Calculated properties

[r2SCAN+rVV10] P-6m2 NbN(10-10) on 4H SiC(10-10) (remark: this method failed a lab check: work of separation): work of separation (WoS) = 1.79 J/m²
[r2SCAN+rVV10] Ta (110)/HfO₂ (001) (baddeleyite type) stack (remark: this method failed a lab check: a work of adhesion's change between two substrates): interfacial cleavage energy = 2.44 J/m², work of adhesion (lesser of the work of separation and twice the metal surface energy) = 2.44 J/m², Young contact angle θY = 98.4 deg